First-principles data

Task: estimate the r2SCAN+U, with Ce³⁺ and U = 5 eV result for Ce2AlVO6 [No. 14] (U: 5, valence: 3).
Answer: top of the occupied 4f states (r2SCAN+U) -2.0 eV and position of the lowest unoccupied 4f level (r2SCAN+U) 3.8 eV